DFT results

Task: estimate the PBEsol result for the (11$\bar{2}$0) Mg$_3$TiRh$_4$ surface (space group R$\bar{3}$m) (d$_{slab}$ = 10.9 Å).
Answer: workfunction 4.29 eV

Task: estimate the N12 result for the (010) disodium cyanamide surface (space group C2/m) (d$_{slab}$ = 4.9 Å).
Answer: electron affinity (EA) 1.51 eV